According to rev-vdW-DF2, the band of the P-H stretch of PH2 bonded to Si (2 modes per cell) at the reacting site after the step PH3(g) → PH2* + H* (at the two atoms of one dimer (bare Si and bare Si)) on clean Si(001)-2×1 (2.4 nm² cell) (remark: not checked against measurements; the product may have lower forms) has an infrared intensity I⊥ (per cell, field perpendicular to the surface plane) of 3.6 km/mol.
At the GGA-PBEsol level, the band of the Si-H stretch of SiH bonded to two Cl and Si (one mode per cell) at the reacting site after the step SiH2Cl2(g) → SiHCl2* + H* (at the two atoms of one dimer (bare Si and bare Si)) on clean Si0.25Ge0.75(001)-2×1 (2.5 nm² supercell) (remark: not checked against measurements; the product may have lower forms) shows an infrared intensity I⊥ (per cell, field perpendicular to the surface plane) of 1.4 km/mol.
At the r2SCAN+rVV10 level, the band of the Si-H stretch of SiH3 bonded to Si (the higher in wavenumber of 2 such; one mode per cell) at the reacting site after the step Si2H6(g) → Si2H5* + H* (at neighbouring atoms of two dimers in one row (bare Ge and bare Ge)) on clean Ge(001)-2×1 (2.6 nm² cell) (remark: not checked against measurements; this method's intensities are noisy on Si and Ge, and weak ones by twofold or more; the product may have lower forms) shows an infrared intensity I⊥ (per cell, field perpendicular to the surface plane) of 1.1 km/mol.
According to GGA-PBEsol, the band of the bend of AsH bonded to As and two Ga (the higher in wavenumber of 2 such; 4 modes per cell) on GaAs(100)-(2×2), ending in As dimers with one H each (1.3 nm² supercell) (remark: not checked against measurements) has an infrared intensity I⊥ (per cell, field perpendicular to the surface plane) of 0.2 km/mol.
At the r2SCAN+rVV10 level, the band of the bend of OH bonded to two Hf (the 2nd highest in wavenumber of 3 such; one mode per cell) at the reacting site after the step OH* + EtSH → SEt* + H2O on hydroxylated m-HfO2(-111) surface (OH coverage: 2.3 nm⁻² terminal, 2.3 nm⁻² bridging) (1.3 nm² supercell) (remark: not checked against measurements; the product may have lower forms) shows an infrared intensity I⊥ (per cell, field perpendicular to the surface plane) of 19 km/mol.
At the r2SCAN+rVV10 level, the band of the Mo-O stretch of O bonded to Mo and Si (mixed with the Si-O stretch of O bonded to Mo and Si; one mode per cell) at the reacting site before the step O-MoCl4* + H2O → O-MoCl3(OH)* + HCl (earlier: MoCl5 binds at O-H and loses Cl as HCl) on α-cristobalite SiO2(101) surface with 4.9 single silanol groups per nm² (1.6 nm² supercell) (remark: not checked against measurements) shows an infrared intensity I⊥ (per cell, field perpendicular to the surface plane) of 370 km/mol.
According to GGA-PBEsol, the band of the antisymmetric C-H stretch of CH3 bonded to Si (4 modes per cell) at the reacting site after the step N-H* + SiMe2(NMe2)2 → N-SiMe2(NMe2)* + HNMe2 on β-Si3N4(0001) with surface densities of 6.0 nm⁻² for NH2 and 6.0 nm⁻² for NH (1.5 nm² supercell) (remark: not checked against measurements; the product may have lower forms) has an infrared intensity I⊥ (per cell, field perpendicular to the surface plane) of 11 km/mol.
At the GGA-PBEsol level, the band of the O-H stretch of OH bonded to Ga (one mode per cell) at the reacting site after the step H2O(g) → OH* + H* (at two bonded surface atoms (bare Ga and bare N)) on clean GaN(10-10) (1.3 nm² supercell) (remark: not checked against measurements; the product may have lower forms) shows an infrared intensity I⊥ (per cell, field perpendicular to the surface plane) of 0.3 km/mol.
According to rev-vdW-DF2, the band of the bend of OH bonded to two Al (the lower in wavenumber of 2 such; 2 modes per cell) at the reacting site before the step O-H* + SiH2Cl2 → O-SiH2Cl* + HCl on hydroxylated (0001) surface of α-Al2O3 at a bridging OH coverage of 15.3 nm⁻² (1.4 nm² supercell) (remark: not checked against measurements; less sure, as it couples to atoms that were held) has an infrared intensity I⊥ (per cell, field perpendicular to the surface plane) of 8.2 km/mol.
According to rev-vdW-DF2, the band of the Ge-Cl stretch of Cl bonded to Ge (4 modes per cell) on chlorine-covered (100) face of Si0.5Ge0.5 (2×1 phase, one Cl bound to each dimer atom) (1.2 nm² supercell) (remark: not checked against measurements; one random arrangement of the alloy) has an infrared intensity I⊥ (per cell, field perpendicular to the surface plane) of 20 km/mol.
According to GGA-PBEsol, the band of the symmetric C-H stretch of CH3 bonded to Si (2 modes per cell) at the reacting site after the step SiMe3(NMe2) → SiMe3* + NMe2* on bare AlN(10-10) (0.9 nm² supercell) (remark: not checked against measurements; the product may have lower forms) has an infrared intensity I⊥ (per cell, field perpendicular to the surface plane) of 21 km/mol.